Relaxed structures from a DFT study of interstitial Na at the Te core of the Frank partial of interstitial type in CdTe (F-43m)

They can include metastable forms and reference structures, such as a clean host or a free molecule. Learned potentials proposed many of the starting structures, and made any amorphous part.

The defect in the dipole's cell (Cd312NaTe312, charge -1), relaxed in r2SCAN:
625
Lattice="24.1519 -24.6526 0.0031 23.9229 24.6526 -0.1369 0 0 18.5481" pbc="T T T"
Cd 41.641 2.27 -0.102
Te 33.538 3.308 -0.062
Cd 35.852 5.034 -0.059
Te 28.046 7.08 -0.079
Cd 22.614 8.01 -0.056
Cd 30.721 8.091 -0.106
Te 22.689 10.867 -0.084
Cd 25.377 11.788 -0.099
Cd 17.393 12.191 -0.069
Te 27.931 -15.612 -0.024
Cd 30.634 -14.779 -0.027
Te 14.69 -12.557 -0.004
Te 30.63 -11.955 -0.023
Cd 33.402 -11.351 -0.023
Cd 25.302 -10.853 -0.03
Te 33.351 -8.494 -0.023
Cd 12.069 -8.227 0.021
Te 25.334 -8.012 -0.033
Cd 36.129 -7.951 -0.012
Cd 19.928 -7.164 -0.03
Cd 28.038 -7.114 -0.028
Te 12.267 -5.401 0.039
Cd 6.752 -5.127 0.003
Te 36.076 -5.07 0.027
Te 19.961 -4.304 -0.032
Te 28.095 -4.263 -0.025
Cd 14.734 -3.782 -0.017
Cd 30.835 -3.433 -0.016
Cd 22.632 -3.305 -0.032
Te 6.656 -2.31 0.029
Cd 4.008 -1.387 0
Te 30.85 -0.546 0.011
Te 22.61 -0.45 -0.032
Cd 33.577 0.344 -0.013
Cd 17.09 0.384 -0.016
Cd 25.327 0.457 -0.02
Te 25.304 3.31 -0.039
Te 17 3.372 -0.003
Cd 28.025 4.223 -0.046
Cd 19.737 4.266 -0.024
Te 9.048 5.22 -0.022
Cd 11.886 5.655 0.033
Te 19.9 7.151 -0.047
Te 11.839 8.485 0.041
Te 14.619 11.644 -0.035
Cd 37.729 1.974 1.097
Na 13.882 0.938 1.924
Cd 40.491 -1.38 2.015
Te 43.113 -2.344 2.118
Cd 45.477 2.39 2.141
Te 40.232 -5.808 2.189
Cd 42.984 -5.151 2.174
Te 16.082 -4.779 2.248
Te 40.344 1.404 2.213
Te 7.873 1.488 2.186
Te 12.902 4.148 2.217
Te 37.395 4.512 2.24
Cd 39.959 5.753 2.155
Te 32.103 7.171 2.214
Cd 26.675 8.01 2.243
Cd 34.559 8.665 2.159
Te 26.734 10.861 2.219
Te 18.638 11.082 2.249
Te 34.687 11.509 2.181
Cd 21.366 11.862 2.228
Cd 29.399 11.882 2.198
Te 21.402 14.7 2.205
Te 29.455 14.735 2.184
Cd 24.091 15.596 2.194
Cd 32.042 15.943 2.172
Cd 16.075 16.028 2.225
Te 24.092 18.429 2.171
Cd 26.745 19.405 2.175
Cd 24.094 23.227 2.156
Te 24.185 -23.256 2.295
Te 21.383 -19.448 2.294
Te 29.195 -19.417 2.287
Cd 24.007 -18.422 2.292
Te 16.012 -16.083 2.308
Te 31.922 -15.731 2.304
Te 23.962 -15.597 2.291
Cd 18.609 -14.917 2.294
Cd 26.624 -14.637 2.289
Te 34.682 -12.36 2.322
Te 18.655 -12.084 2.293
Cd 13.296 -11.8 2.324
Te 26.631 -11.806 2.291
Cd 21.263 -10.931 2.288
Cd 29.336 -10.943 2.291
Te 37.418 -9.048 2.302
Te 21.307 -8.084 2.284
Te 29.356 -8.104 2.292
Cd 15.975 -7.619 2.264
Cd 32.109 -7.372 2.292
Cd 23.975 -7.081 2.287
Te 8.203 -5.878 2.298
Cd 10.773 -4.614 2.287
Te 32.131 -4.501 2.302
Te 24.019 -4.232 2.285
Cd 18.57 -3.366 2.287
Cd 26.725 -3.32 2.294
Te 2.803 -2.412 2.326
Cd 8.024 -1.319 2.279
Te 34.874 -0.894 2.35
Te 18.494 -0.488 2.329
Te 26.743 -0.465 2.295
Cd 29.467 0.431 2.325
Cd 21.188 0.467 2.281
Cd 5.222 2.421 2.253
Te 21.161 3.334 2.292
Te 29.432 3.295 2.274
Cd 23.894 4.222 2.282
Cd 32.13 4.269 2.251
Cd 15.698 4.646 2.275
Cd 7.707 6.116 2.263
Te 23.975 7.075 2.266
Te 15.84 7.54 2.273
Cd 18.597 8.22 2.257
Cd 13.335 12.735 2.281
Te 13.446 -8.967 2.352
Cd 34.913 -3.833 2.362
Te 10.799 -1.769 2.418
Cd 10.553 9.46 2.357
Cd 37.058 0.015 3.986
Te 14.671 -1.05 4.2
Te 39.035 -2.055 4.336
Cd 38.9 -4.842 4.505
Cd 14.7 -3.851 4.532
Cd 44.378 -1.422 4.451
Te 44.285 1.386 4.476
Te 41.39 5.062 4.48
Cd 11.79 5.426 4.479
Te 35.963 7.902 4.477
Cd 30.724 8.104 4.532
Cd 38.495 9.253 4.493
Te 22.674 10.86 4.548
Te 30.769 10.978 4.517
Cd 25.367 11.788 4.533
Cd 33.3 12.327 4.498
Te 25.42 14.633 4.509
Te 17.36 14.988 4.543
Cd 28.083 15.626 4.502
Cd 20.103 15.693 4.523
Te 20.119 18.515 4.491
Te 28.091 18.464 4.484
Cd 22.802 19.406 4.495
Te 22.852 22.236 4.479
Cd 25.453 -22.236 4.587
Te 25.29 -19.41 4.608
Cd 20.076 -18.531 4.622
Cd 27.93 -18.436 4.608
Te 20.008 -15.719 4.615
Te 27.917 -15.616 4.611
Cd 30.608 -14.765 4.605
Cd 22.637 -14.659 4.613
Te 14.705 -12.561 4.634
Te 30.623 -11.944 4.615
Te 22.632 -11.826 4.609
Cd 17.259 -11.264 4.611
Cd 33.39 -11.327 4.636
Cd 25.302 -10.851 4.61
Te 9.514 -9.485 4.631
Te 33.348 -8.479 4.619
Te 17.36 -8.422 4.599
Cd 12.038 -8.101 4.639
Te 25.335 -8.01 4.608
Cd 36.129 -7.953 4.625
Cd 19.933 -7.172 4.602
Cd 28.039 -7.112 4.611
Cd 6.784 -5.103 4.612
Te 19.974 -4.313 4.593
Te 28.094 -4.261 4.615
Cd 30.834 -3.431 4.617
Cd 22.641 -3.305 4.605
Te 6.76 -2.28 4.604
Cd 4.093 -1.384 4.621
Te 22.63 -0.45 4.59
Cd 33.573 0.347 4.628
Cd 25.343 0.458 4.611
Te 3.938 1.433 4.567
Cd 41.632 2.263 4.567
Cd 8.888 2.372 4.631
Te 25.311 3.311 4.601
Te 33.54 3.311 4.573
Te 16.968 3.369 4.605
Cd 28.03 4.229 4.592
Cd 19.722 4.252 4.604
Cd 35.848 5.049 4.577
Te 8.969 5.174 4.604
Te 19.859 7.137 4.589
Te 28.051 7.086 4.561
Cd 22.582 8.006 4.575
Te 11.837 8.287 4.626
Cd 14.638 8.726 4.593
Te 14.587 11.599 4.605
Cd 17.366 12.15 4.566
Te 12.157 -5.267 4.664
Te 36.075 -5.072 4.666
Te 30.848 -0.544 4.651
Cd 17.06 0.393 4.724
Cd 11.948 -1.012 4.975
Te 11.662 1.846 4.961
Cd 37.705 1.984 5.658
Cd 40.469 -1.382 6.655
Te 40.219 -5.82 6.823
Cd 42.969 -5.162 6.81
Te 43.087 -2.354 6.759
Cd 45.552 2.381 6.781
Cd 39.948 5.749 6.79
Te 32.108 7.176 6.848
Cd 34.563 8.677 6.796
Te 34.695 11.521 6.811
Cd 29.394 11.885 6.833
Te 21.405 14.692 6.839
Te 29.455 14.738 6.819
Cd 24.097 15.592 6.828
Cd 32.035 15.966 6.809
Te 24.118 18.426 6.805
Cd 26.775 19.412 6.807
Cd 24.137 23.237 6.781
Te 24.27 -23.244 6.94
Te 21.398 -19.457 6.935
Te 29.209 -19.4 6.931
Cd 24.018 -18.429 6.931
Te 16.014 -16.088 6.944
Te 31.909 -15.713 6.933
Te 23.966 -15.602 6.931
Cd 18.605 -14.908 6.931
Cd 26.627 -14.642 6.935
Te 34.685 -12.423 6.93
Te 18.655 -12.075 6.932
Cd 13.295 -11.762 6.936
Te 26.628 -11.81 6.93
Cd 21.264 -10.926 6.929
Cd 29.33 -10.94 6.933
Te 37.409 -9.064 6.938
Te 13.437 -8.926 6.941
Te 21.306 -8.079 6.925
Te 29.359 -8.101 6.931
Cd 15.964 -7.57 6.907
Cd 32.106 -7.347 6.929
Cd 23.975 -7.079 6.927
Te 8.185 -5.858 6.944
Te 16.057 -4.721 6.863
Te 32.137 -4.481 6.938
Te 24.016 -4.23 6.929
Cd 18.588 -3.389 6.909
Cd 26.723 -3.318 6.934
Te 2.852 -2.402 6.939
Cd 8.131 -1.414 6.897
Te 26.737 -0.463 6.939
Cd 21.253 0.483 6.914
Te 7.666 1.391 6.918
Te 40.289 1.398 6.854
Cd 5.061 2.443 6.936
Te 21.154 3.342 6.927
Te 29.435 3.295 6.911
Cd 23.889 4.227 6.914
Cd 32.132 4.273 6.887
Te 37.389 4.497 6.87
Cd 7.726 6.147 6.92
Te 23.961 7.079 6.893
Te 15.807 7.496 6.934
Cd 26.665 8.013 6.875
Cd 18.578 8.207 6.909
Cd 10.554 9.373 6.925
Te 26.728 10.864 6.851
Te 18.627 11.067 6.888
Cd 21.359 11.852 6.866
Cd 13.328 12.721 6.931
Cd 16.066 16.014 6.859
Cd 10.723 -4.52 6.999
Cd 34.922 -3.814 6.998
Te 34.903 -0.873 6.983
Te 18.578 -0.512 6.95
Cd 29.462 0.43 6.966
Cd 15.897 4.544 6.994
Te 12.973 4.728 7.169
Te 10.83 -1.739 7.385
Te 12.013 2.136 7.679
Te 14.561 -0.915 8.727
Cd 37.064 0.032 8.663
Cd 9.222 2.499 8.932
Te 39.029 -2.057 8.984
Cd 38.899 -4.845 9.143
Cd 14.661 -3.754 9.12
Cd 44.384 -1.425 9.072
Te 44.276 1.383 9.078
Te 41.388 5.067 9.112
Te 35.966 7.896 9.107
Cd 38.493 9.261 9.12
Te 30.768 10.976 9.148
Cd 33.299 12.322 9.126
Te 25.422 14.634 9.147
Cd 28.085 15.628 9.136
Te 20.126 18.521 9.122
Te 28.099 18.467 9.127
Cd 22.809 19.408 9.115
Te 22.859 22.236 9.086
Te 25.303 -19.41 9.249
Te 20.006 -15.718 9.249
Cd 22.636 -14.66 9.248
Te 14.699 -12.552 9.245
Te 30.623 -11.95 9.25
Te 22.633 -11.827 9.246
Cd 17.251 -11.25 9.245
Cd 33.387 -11.329 9.223
Cd 25.303 -10.851 9.249
Te 33.347 -8.478 9.239
Te 17.352 -8.404 9.227
Te 25.335 -8.011 9.246
Cd 19.931 -7.166 9.243
Cd 28.039 -7.111 9.249
Te 19.955 -4.306 9.246
Cd 22.628 -3.307 9.246
Cd 41.624 2.268 9.176
Te 25.309 3.31 9.231
Te 33.539 3.31 9.209
Cd 28.029 4.227 9.226
Cd 35.849 5.039 9.21
Te 9.036 5.251 9.245
Te 19.856 7.135 9.23
Te 28.05 7.084 9.189
Cd 22.578 8.007 9.21
Cd 30.723 8.102 9.164
Te 22.672 10.861 9.186
Te 14.616 11.627 9.248
Cd 25.365 11.789 9.169
Cd 17.393 12.17 9.213
Te 17.373 15.005 9.177
Cd 20.117 15.701 9.157
Cd 25.486 -22.234 9.282
Cd 20.076 -18.529 9.25
Cd 27.945 -18.439 9.261
Te 27.925 -15.619 9.254
Cd 30.619 -14.772 9.271
Te 9.515 -9.492 9.258
Cd 12.054 -8.143 9.268
Cd 36.128 -7.952 9.262
Te 12.203 -5.319 9.282
Cd 6.788 -5.087 9.278
Te 36.073 -5.071 9.299
Te 28.096 -4.261 9.252
Cd 30.836 -3.43 9.259
Te 6.775 -2.267 9.25
Cd 4.107 -1.387 9.255
Te 22.618 -0.45 9.253
Te 30.852 -0.544 9.287
Cd 17.054 0.322 9.252
Cd 33.58 0.346 9.261
Cd 25.335 0.456 9.26
Te 3.974 1.433 9.312
Te 17.003 3.326 9.319
Cd 19.726 4.25 9.258
Te 11.846 8.501 9.313
Cd 14.679 8.75 9.284
Cd 11.803 5.737 9.686
Cd 37.716 1.982 10.354
Cd 40.483 -1.38 11.289
Cd 13.699 -1.032 11.273
Cd 42.984 -5.151 11.443
Te 43.104 -2.345 11.392
Cd 45.479 2.388 11.404
Cd 39.953 5.759 11.425
Cd 34.561 8.663 11.425
Te 34.69 11.506 11.44
Cd 32.051 15.951 11.444
Te 24.1 18.426 11.438
Cd 26.754 19.404 11.435
Cd 24.116 23.221 11.406
Te 24.186 -23.263 11.548
Cd 15.953 -7.54 11.527
Te 40.232 -5.802 11.458
Te 16 -4.686 11.479
Cd 8.078 -1.214 11.502
Te 40.323 1.403 11.488
Te 8.182 1.587 11.467
Cd 5.464 2.399 11.528
Te 29.432 3.293 11.547
Cd 32.129 4.268 11.523
Te 37.39 4.515 11.51
Te 23.974 7.076 11.517
Te 32.104 7.17 11.481
Cd 26.674 8.013 11.506
Te 26.736 10.864 11.483
Te 18.634 11.065 11.529
Cd 21.36 11.854 11.508
Cd 29.4 11.886 11.467
Te 21.404 14.694 11.476
Te 29.462 14.741 11.452
Cd 24.093 15.593 11.463
Cd 16.082 16.034 11.494
Te 21.392 -19.449 11.567
Cd 24.018 -18.425 11.564
Te 16.008 -16.078 11.577
Te 31.926 -15.753 11.57
Te 23.964 -15.599 11.567
Cd 18.603 -14.907 11.565
Cd 26.625 -14.638 11.57
Te 34.678 -12.289 11.57
Te 18.651 -12.074 11.559
Cd 13.301 -11.804 11.568
Te 26.634 -11.807 11.567
Cd 21.262 -10.928 11.564
Cd 29.339 -10.941 11.572
Te 13.46 -8.97 11.561
Te 37.425 -9.038 11.574
Te 21.304 -8.082 11.561
Te 29.358 -8.103 11.568
Cd 32.11 -7.368 11.566
Cd 23.974 -7.082 11.565
Te 8.238 -5.87 11.569
Cd 10.802 -4.57 11.618
Te 32.133 -4.497 11.576
Te 24.016 -4.233 11.562
Cd 34.916 -3.826 11.635
Cd 18.549 -3.39 11.562
Cd 26.723 -3.32 11.571
Te 2.826 -2.414 11.551
Te 34.882 -0.887 11.624
Te 18.489 -0.506 11.588
Te 26.742 -0.466 11.577
Cd 29.468 0.429 11.603
Cd 21.187 0.474 11.56
Te 21.166 3.336 11.567
Te 12.824 4.015 11.609
Cd 23.899 4.222 11.551
Cd 15.599 4.555 11.589
Te 5.065 5.207 11.565
Cd 7.721 6.082 11.609
Te 15.816 7.486 11.588
Cd 18.565 8.197 11.558
Cd 10.528 9.552 11.609
Cd 13.345 12.744 11.573
Te 10.892 -1.737 11.662
Cd 37.064 0.02 13.266
Te 39.038 -2.052 13.616
Cd 44.386 -1.42 13.715
Te 44.273 1.387 13.733
Te 35.96 7.901 13.747
Te 22.861 22.243 13.731
Cd 25.481 -22.234 13.816
Te 17.339 -8.403 13.845
Cd 6.785 -5.087 13.845
Cd 38.904 -4.84 13.778
Te 6.774 -2.262 13.795
Cd 4.102 -1.38 13.847
Te 3.969 1.437 13.752
Cd 41.62 2.268 13.835
Te 33.538 3.31 13.846
Cd 35.846 5.047 13.85
Te 41.384 5.068 13.751
Cd 11.892 5.607 13.761
Te 28.046 7.08 13.827
Cd 22.611 8.013 13.836
Cd 30.722 8.09 13.8
Te 11.833 8.453 13.847
Cd 38.491 9.257 13.762
Te 22.693 10.869 13.819
Te 30.763 10.962 13.785
Cd 25.381 11.795 13.8
Cd 17.387 12.183 13.84
Cd 33.299 12.291 13.763
Te 25.426 14.639 13.779
Te 17.375 15.019 13.813
Cd 28.086 15.633 13.764
Cd 20.12 15.711 13.792
Te 20.127 18.531 13.761
Te 28.094 18.472 13.75
Cd 22.81 19.415 13.757
Te 25.301 -19.409 13.878
Cd 20.073 -18.53 13.887
Cd 27.945 -18.441 13.882
Te 20.005 -15.718 13.882
Te 27.932 -15.62 13.88
Cd 30.631 -14.779 13.885
Cd 22.635 -14.658 13.885
Te 14.696 -12.556 13.893
Te 30.628 -11.954 13.888
Te 22.631 -11.826 13.883
Cd 33.39 -11.316 13.919
Cd 17.246 -11.249 13.87
Cd 25.303 -10.853 13.886
Te 9.503 -9.525 13.901
Te 33.349 -8.468 13.893
Cd 12.062 -8.231 13.88
Te 25.336 -8.012 13.883
Cd 36.132 -7.945 13.898
Cd 19.922 -7.174 13.877
Cd 28.041 -7.113 13.889
Te 12.207 -5.403 13.915
Te 36.078 -5.064 13.939
Te 19.956 -4.314 13.869
Te 28.095 -4.262 13.89
Cd 14.713 -3.93 13.892
Cd 30.837 -3.435 13.894
Cd 22.627 -3.308 13.876
Te 14.578 -1.079 13.867
Te 22.611 -0.452 13.873
Te 30.851 -0.547 13.927
Cd 33.577 0.346 13.904
Cd 17.078 0.451 13.913
Cd 25.329 0.455 13.888
Te 25.307 3.308 13.873
Te 16.989 3.388 13.887
Cd 28.028 4.223 13.865
Cd 19.724 4.269 13.877
Te 9.059 5.18 13.893
Te 19.897 7.153 13.861
Cd 14.657 8.74 13.929
Te 14.614 11.632 13.883
Cd 9.186 2.378 14.022
Cd 11.577 -0.957 14.264
Te 11.809 1.746 14.915
Cd 37.705 1.986 14.942
Cd 40.48 -1.379 15.93
Te 43.101 -2.344 16.031
Cd 45.545 2.383 16.031
Cd 24.139 23.242 16.036
Te 40.227 -5.806 16.097
Cd 42.977 -5.151 16.082
Te 7.591 1.44 16.126
Te 40.293 1.401 16.131
Te 37.387 4.503 16.145
Cd 39.945 5.757 16.062
Te 32.101 7.168 16.122
Cd 26.668 7.998 16.147
Cd 34.559 8.659 16.072
Te 26.717 10.847 16.125
Te 34.688 11.502 16.086
Cd 29.384 11.845 16.106
Cd 21.429 11.914 16.14
Te 21.435 14.745 16.113
Te 29.407 14.693 16.093
Cd 24.127 15.622 16.1
Cd 31.988 15.861 16.08
Cd 16.073 16.028 16.132
Te 24.121 18.451 16.075
Cd 26.776 19.428 16.068
Te 24.263 -23.239 16.162
Te 21.392 -19.455 16.201
Te 29.214 -19.396 16.205
Cd 24.011 -18.426 16.192
Te 16.005 -16.079 16.219
Te 31.929 -15.739 16.203
Te 23.97 -15.6 16.2
Cd 18.6 -14.908 16.197
Cd 26.635 -14.645 16.2
Te 34.687 -12.398 16.21
Te 18.646 -12.075 16.187
Cd 13.297 -11.803 16.217
Te 26.634 -11.812 16.202
Cd 21.257 -10.927 16.201
Cd 29.339 -10.946 16.207
Te 13.442 -8.971 16.223
Te 37.415 -9.044 16.21
Te 21.299 -8.08 16.197
Te 29.363 -8.105 16.206
Cd 15.97 -7.614 16.19
Cd 32.112 -7.354 16.214
Cd 23.969 -7.081 16.198
Te 8.078 -5.978 16.205
Te 16.068 -4.774 16.203
Te 32.14 -4.486 16.216
Te 24.012 -4.232 16.196
Cd 18.571 -3.396 16.19
Cd 26.719 -3.32 16.206
Te 2.857 -2.389 16.175
Cd 7.837 -1.338 16.228
Te 18.522 -0.51 16.2
Te 26.732 -0.465 16.211
Cd 29.458 0.427 16.238
Cd 21.209 0.475 16.191
Cd 4.982 2.449 16.162
Te 21.153 3.337 16.197
Te 29.431 3.292 16.186
Cd 23.885 4.221 16.189
Cd 32.13 4.266 16.162
Cd 15.819 4.657 16.221
Te 13.072 4.936 16.184
Cd 7.759 6.105 16.2
Te 23.968 7.073 16.164
Te 15.988 7.633 16.203
Cd 18.698 8.332 16.181
Cd 10.576 9.394 16.214
Te 18.7 11.176 16.16
Cd 13.333 12.741 16.199
Cd 10.727 -5.017 16.271
Cd 34.924 -3.812 16.274
Te 34.908 -0.871 16.261
Te 10.478 -2.228 16.443
Te 11.682 1.838 17.704
Cd 37.067 0.03 17.949
Te 14.645 -1.034 18.047
Te 39.038 -2.056 18.258
Cd 44.396 -1.42 18.348
Te 44.294 1.389 18.348
Cd 8.989 2.429 18.32
Cd 38.904 -4.844 18.421
Te 41.387 5.068 18.383
Te 35.962 7.892 18.389
Cd 38.488 9.256 18.405
Te 30.764 10.963 18.428
Cd 33.298 12.3 18.408
Te 25.414 14.631 18.426
Cd 28.073 15.619 18.42
Cd 20.122 15.716 18.432
Te 20.131 18.536 18.398
Te 28.058 18.455 18.401
Cd 22.814 19.422 18.392
Te 22.877 22.251 18.357
Cd 25.406 -22.226 18.532
Te 25.282 -19.402 18.519
Cd 20.074 -18.527 18.52
Cd 27.924 -18.432 18.516
Te 20.004 -15.715 18.516
Cd 22.636 -14.661 18.516
Te 22.631 -11.828 18.516
Cd 17.256 -11.288 18.519
Te 9.505 -9.517 18.536
Te 17.367 -8.446 18.502
Cd 11.812 -0.873 18.477
Te 3.88 1.429 18.531
Cd 14.664 8.755 18.467
Te 17.377 15.026 18.454
